Ca2CdSnBr8 in P2/m was studied in r2SCAN+rVV10, where its electron effective mass at 14° from [101̄] equals 0.79 m0, its electron effective mass me* along the b direction equals 1.4 m0 and its electron effective mass at 17° from [101] equals 4.4 m0.